Calculated properties

HSE gives orthorhombic Sc2SiGeO7 (Imma, No. 74) (remark: doubtful: it includes the strain energy of another functional's geometry) a mixing enthalpy with respect to Fd-3m Sc2Si2O7 and Fd-3m Sc2Ge2O7 of 2.071 meV atom⁻¹.